Simulation summary

Compound  Space group  Case  Theory  Remark  ΔEf [eV atom⁻¹]  experiment
BaCaO4  Cmme  2/2 SL  r²SCAN  -  -2.1  -
AsCrMnP  P21  2/2 SL  HSE06  doubtful: it relaxed to a cell whose proportions differ from the given one's by over 8%  -0.5  -
VZnGa2  I-4m2  -  RPA@r2SCAN  -  -0.2  -
cubic perovskite yttrium orthoaluminate  Pm-3m  -  r²SCAN  -  -3.6  YAlO3 (perovskite, Pnma): formation enthalpy = -1813.4 kJ/mol (298 K)
Pb4SSeTe2  R-3m  -  r²SCAN  -  -0.6  -
CSiZr3  Cmcm  -  r²SCAN  -  -0.9  -
GeAsSe  C2/m  -  r²SCAN  doubtful: it includes the strain energy of another functional's geometry  -0.1  -
Al4CoCuTi4  P4mm  2/2 SL  optB88-vdW  doubtful: it includes the strain energy of another functional's geometry  -0.4  -
rock-salt zinc telluride  -  -  RPA@r2SCAN  -  -0.3  ZnTe (zincblende (B3), F-43m): formation enthalpy = -120 kJ/mol, or -0.624 eV/atom (298 K)
AlGa2SbSe4Te2  R3m  1/1 SL  r2SCAN+D3(BJ)  -  -0.5  -
Mg4Pd3Pt3Ta2  Pmma  2/2 SL  LDA  doubtful: it includes the strain energy of another functional's geometry  -0.7  -
AgCuMgSnTe4  P222  1/1 SL  PBEsol  -  -0.3  -
Cd2FeNiZn4  P4/mmm  -  PBEsol  -  0.1  -
GaAlSeS  -  sheet  PET-MAD-S 1.6+D3(BJ) (machine-learned potential)  -  -0.8  -
La2Au8InAg  P-4m2  2 + 2 superlattice  WC  doubtful: it includes the strain energy of another functional's geometry  -0.5  -
CaGe4Ni2Sn2Sr  Aem2  2/2 SL  PBEsol  -  -0.5  -